DFT results

| Formula | Space group | System | Theory | Calculated smallest direct gap [eV] |
|---|---|---|---|---|
| KHSe<sub>3</sub> | P-1, no. 2 | (001) facet, 6.3 Å film | HSEsol | 2.370 |